According to HSE, the (10-1) face of InAl3N4 (Cm, monoclinic) (InAlN2 termination above N, from the bulk band edges) has an E_vac − E_CBM of 1.90 eV.